Simulation summary

In₅SbAs₄ (space group I4/mmm, no. 139) / DFT-LDA / near-Fermi-level density of states (DOS, window half-width ≈ 0.2 eV): 0.577 states/eV per atom